Computed values

Within LDA+SOC, TiIrSi2 (space group Pmc21, no. 26) (remark: doubtful: the average over energy may be far from the value at the Fermi level itself, and can even change the other way) is found to have a DOS within ~0.2 eV of EF of 0.621 states/eV per atom.
rutile VO2 (space group P42/mnm) was studied in WC, where its DOS within ~0.2 eV of EF equals 0.501 states/eV per atom, its spin polarization near EF equals 97.56 % and its highest spin moment of any atom equals 1.036 Bohr magnetons.
HfZrTiN3 (space group I4mm) (+1.5% biaxial strain in the (100) plane) was studied in PBEsol, where its DOS within ~0.2 eV of EF equals 0.352 states/eV per atom, its strain energy equals 7.614 meV per atom and its mean in-plane stress (negative in compression) equals 7.451 GPa.
RuCu2Al6 (space group I4/mmm, no. 139) was studied in LDA, where its DOS within ~0.2 eV of EF equals 0.418 states/eV per atom.
Within vdW-DF-cx, C15 CaIr2 (space group Fd-3m, no. 227) is found to have a DOS within ~0.2 eV of EF of 0.993 states/eV per atom.
Cs2PtAuF6 (space group Fm-3m, no. 225) was studied in PBEsol, where its DOS within ~0.2 eV of EF equals 0.176 states/eV per atom.
Within r²SCAN, MgPb3 (space group Pm-3m, no. 221) (in the MgIn3 lattice) is found to have a DOS within ~0.2 eV of EF of 0.336 states/eV per atom.
Within LDA (VWN), ZrWSn2S4 (space group P-6m2, no. 187) (+2.25% equibiaxial strain in (0001)) is found to have a DOS within ~0.2 eV of EF of 0.369 states/eV per atom.
A freestanding sheet of TaS2 (in-plane strain: +1.5%, biaxial) was studied in MS2, where its DOS within ~0.2 eV of EF equals 0.774 states/eV per atom, its strain energy equals 7.165 meV per atom and its average in-plane stress (tensile positive) equals 2.369 N/m.
Ge3C (space group P3m1, no. 156) (sheared by +3% between the [1-100] and [0001] axes) was studied in PBE, where its DOS within ~0.2 eV of EF equals 0.168 states/eV per atom.
Within PBE+D4, ordered Ga0.5Al0.5 (space group R-3m, no. 166) (-1% equibiaxial strain in (0001)) is found to have a DOS within ~0.2 eV of EF of 0.391 states/eV per atom and a mean Fermi velocity ⟨vF⟩ of 14.17 10⁵ m/s.
Within WC, NaTl-type LiIn is found to have a DOS within ~0.2 eV of EF of 0.201 states/eV per atom and a mean Fermi velocity ⟨vF⟩ of 6.451 10⁵ m/s.
NaPt3B (space group P6/mmm, no. 191) was studied in PBE, where its DOS within ~0.2 eV of EF equals 0.304 states/eV per atom.
Within PBEsol, Ni2ScIn (space group Fm-3m, no. 225) is found to have a DOS within ~0.2 eV of EF of 0.633 states/eV per atom and a mean Fermi velocity ⟨vF⟩ of 4.863 10⁵ m/s.
Within LAK, TaSi3C3Sn (space group Pmm2, no. 25) (in the GeSi3C3Sn lattice) is found to have a DOS within ~0.2 eV of EF of 0.180 states/eV per atom.
NbSnSe4 (space group P2/m, no. 10) (in the NbSnS4 lattice) was studied in LDA, where its DOS within ~0.2 eV of EF equals 0.411 states/eV per atom.
ordered Ge0.5Sn0.5TiC (space group P3m1, no. 156) was studied in LDA, where its DOS within ~0.2 eV of EF equals 0.472 states/eV per atom.
Within MS2, simple cubic Sn (remark: doubtful) is found to have a DOS within ~0.2 eV of EF of 0.552 states/eV per atom.
BiVTe4 (space group P2/m, no. 10) (-2.4% equibiaxial strain in (001)) was studied in PBEsol, where its DOS within ~0.2 eV of EF equals 0.544 states/eV per atom, its spin polarization near EF equals 31.09 %, its highest spin moment of any atom equals 1.013 Bohr magnetons, its strain energy equals 7.173 meV per atom and its mean in-plane stress (negative in compression) equals -1.700 GPa.
WTi3Si4 (space group Pmm2, no. 25) (at p = 2 GPa) was studied in r²SCAN, where its DOS within ~0.2 eV of EF equals 0.436 states/eV per atom.
TiNbO4 (space group Cmmm, no. 65) was studied in PBEsol, where its DOS within ~0.2 eV of EF equals 0.569 states/eV per atom.
Sn5C (space group P3m1, no. 156) was studied in PBEsol, where its DOS within ~0.2 eV of EF equals 0.312 states/eV per atom, its direction-averaged Drude plasma frequency equals 2.679 eV, its ωp (basal plane) equals 2.941 eV, its c-axis unscreened plasma energy equals 2.057 eV, its directionally averaged resistivity–mean free path product equals 39.35 10⁻¹⁶ Ω m² and its ab-plane ρ × λ equals 33.33 10⁻¹⁶ Ω m².
Within LDA, B2 CoAl (space group Pm-3m, no. 221) (at p = 10 GPa) is found to have a DOS within ~0.2 eV of EF of 0.369 states/eV per atom and a mean Fermi velocity ⟨vF⟩ of 3.544 10⁵ m/s.
Co3NiGeSi3 (space group R3, no. 146) (+2% equibiaxial strain in (0001)) was studied in revPBE, where its DOS within ~0.2 eV of EF equals 0.396 states/eV per atom.
Si4GeSn3 (space group Cm) (+2.4% biaxial strain in the (001) plane, other dimensions held) was studied in PBE, where its DOS within ~0.2 eV of EF equals 0.038 states/eV per atom, its strain energy equals 11.80 meV per atom and its mean in-plane stress (negative in compression) equals 2.880 GPa.
PrBi2O4Cl (space group P4/mmm, no. 123) was studied in r²SCAN (remark: doubtful: the cells may be in different spin or electronic states, so their differences needn't come from the stated change), where its DOS within ~0.2 eV of EF equals 0.197 states/eV per atom, its spin polarization near EF equals 86.71 % and its highest spin moment of any atom equals 1.765 Bohr magnetons.
SnReS2Te2 (space group P3m1, no. 156) was studied in rev-vdW-DF2, where its DOS within ~0.2 eV of EF equals 0.751 states/eV per atom.
SrLaSn2O6 (space group R32, no. 155) was studied in r²SCAN, where its DOS within ~0.2 eV of EF equals 0.106 states/eV per atom.
Within PBE, ordered Sn0.25Si0.75 (space group Pmma, no. 51) (+4.5% [010] uniaxial strain, lateral dimensions fixed) (remark: doubtful: the k-mesh, or the interpolation on it, may be too coarse) is found to have a DOS within ~0.2 eV of EF of 0.177 states/eV per atom.
Within PBE, GePbC2 (space group R3m) is found to have a DOS within ~0.2 eV of EF of 0.336 states/eV per atom and a mean Fermi velocity ⟨vF⟩ of 6.156 10⁵ m/s.
Cr2VAs2I2 (space group C2/m, no. 12) (uniaxial strain ε = +1.6% along [001]) was studied in PBEsol, where its DOS within ~0.2 eV of EF equals 0.363 states/eV per atom, its spin polarization near EF equals 48.64 %, its highest spin moment of any atom equals 2.938 Bohr magnetons, its strain energy equals 0.637 meV per atom and its axial stress under uniaxial loading (tensile positive) equals 0.617 GPa.
Within PBE, Ag3Pt (space group Pm-3m) (on the lattice of Ag3In) (remark: doubtful) is found to have a DOS within ~0.2 eV of EF of 0.288 states/eV per atom.